{"formula": "ordered MoS1.5Se0.5", "case": "phosphorus-on-sulfur substitution (site 2 of 3) in a sheet, 16.7% P doping", "xc": "r2SCAN meta-GGA", "remark": "doubtful", "workfunction [eV]": 5.74}
{"formula": "LaCu2Ge2", "sg": "I4/mmm", "case": "(100) surface, 6.3 Å film", "xc": "GGA-PBEsol", "workfunction [eV]": 4.00}
{"formula": "rhombohedral Pt2Bi3Sb (0001)", "sg": "R-3, No. 148", "case": "11.9 Å thick layer", "xc": "r2SCAN meta-GGA", "workfunction [eV]": 4.22}
{"formula": "rhombohedral TiTaC2 (11-20)", "sg": "R-3m, No. 166", "case": "9.3 Å thick layer", "xc": "GGA-PBE", "workfunction [eV]": 3.96}